With r2SCAN, we obtain for the (111) surface of Ba4InNbO8 [Cmmm] (O-terminated, with 2 Ba beneath, from the bulk band edges) an electron affinity χ of 0.38 eV.

Calculations on the (010) surface of LaO6PtSr2 [P21/c] (O-terminated, with O and Sr beneath) with r2SCAN yield a surface energy of 1.10 J m⁻².